wurtzite cadmium telluride
functional: DFT (PBEsol)
conduction-band effective mass: 0.06 m_e
experiment: CdTe (F-43m): electron mass = 0.11 m_e (298 K)

C32H22Br2O2 [P-1]
functional: rVV10
remark: doubtful
conduction-band effective mass: 3.29 m_e

Ca2GeSe8SnSr4 [No. 12]
functional: DFT (PBEsol)
remark: doubtful
conduction-band effective mass: 0.28 m_e

SrPtO3 [P63/mmc]
functional: WC
conduction-band effective mass: 0.86 m_e

Ag3HfNaTe4 [No. 215], +1.6% strain applied along the [001] axis
functional: DFT (PBEsol)
conduction-band effective mass: 0.55 m_e

C20H8S2 [No. 14], pressure: 6 GPa
functional: rVV10
conduction-band effective mass: 2.36 m_e

Hg4SSe3 [No. 9]
functional: rev-vdW-DF2
conduction-band effective mass: 0.43 m_e

Mg6GeO8 [Fm-3m], +1.6% biaxial strain in the (001) plane
functional: r2SCAN+rVV10
conduction-band effective mass: 0.36 m_e

Hf3O18Si3Y4 [No. 8]
functional: DFT (r2SCAN)
remark: doubtful
conduction-band effective mass: 1.55 m_e

C6H18AlCl3N2 [No. 62], uniaxial strain ∥ [100]: +2%, transverse dimensions constant
functional: rVV10
conduction-band effective mass: 1.26 m_e

Sn3SiO8 [I-42m], on the lattice of Zr3SiO8
functional: DFT (PBEsol)
conduction-band effective mass: 0.17 m_e

zinc tantalate [No. 5]
functional: DFT (PBEsol)
remark: doubtful
conduction-band effective mass: 1.02 m_e

Ba2Ag2ZnO2Te2 [I4/mmm]
functional: TASK
conduction-band effective mass: 0.18 m_e

LaTiNO2 [I212121], +3% biaxial strain in the (001) plane, other dimensions held
functional: DFT (r2SCAN)
conduction-band effective mass: 1.08 m_e

Cd3SSe2 [No. 156]
functional: TM
conduction-band effective mass: 0.10 m_e

LaHfSbO6 [P312]
functional: DFT-LDA
conduction-band effective mass: 0.52 m_e

Ta2O5 [C2/m], -2.25% biaxial strain in the (010) plane, other dimensions held
functional: hybrid DFT (HSE06)
conduction-band effective mass: 0.69 m_e

carbonyl sulfide [No. 160]
functional: TASK
remark: doubtful
conduction-band effective mass: 3.11 m_e

sulfur dioxide [No. 41]
functional: GLLB-SC
conduction-band effective mass: 3.14 m_e

cadmium diarsenide [No. 98]
functional: HLE17
conduction-band effective mass: 0.11 m_e
experiment: electron mass = 0.2 m_e

Cd4HgS4Te [No. 8]
functional: mBEEF
conduction-band effective mass: 0.12 m_e

N4SiY2Zn [No. 121]
functional: MS0
conduction-band effective mass: 0.26 m_e

zinc-blende cadmium sulfide, +2% strain applied along the [110] axis
functional: optB88-vdW
conduction-band effective mass: 0.10 m_e
experiment: unstrained CdS (wurtzite, P63mc): electron mass = 0.205 m_e (single crystal, exciton magneto-absorption)

C5H12Cl2N2Pd [No. 19], pressure: 3 GPa
functional: r2SCAN+rVV10
remark: doubtful
conduction-band effective mass: 5.03 m_e

Pb4S13Sb6 [No. 1], pressure: 1.5 GPa
functional: rVV10
conduction-band effective mass: 0.35 m_e

BaC2 [C2/m], on the lattice of CaC2
functional: hybrid DFT (HSE06)
remark: doubtful
conduction-band effective mass: 0.39 m_e

Ba3Mg4Sb6Zn2 [No. 157], -0.8% strain applied along the [11-20] axis
functional: hybrid DFT (HSE06)
conduction-band effective mass: 0.30 m_e

NaMgSbI6 [P312]
functional: MN15-L
conduction-band effective mass: 0.79 m_e

36H-SiC [P3m1], +3% uniaxial strain along [0001]
functional: DFT (PBEsol)
conduction-band effective mass: 0.55 m_e
experiment: unstrained SiC (α, P63mc): electron mass = 0.6 m_e (averaged effective mass)

CaO6Pb2Zr [No. 216]
functional: DFT (PBEsol)
conduction-band effective mass: 0.34 m_e

SbSeSn [No. 52]
functional: rev-vdW-DF2
conduction-band effective mass: 0.20 m_e

Ca2PbSrTe4 [No. 10]
functional: DFT (r2SCAN)
remark: doubtful
conduction-band effective mass: 0.40 m_e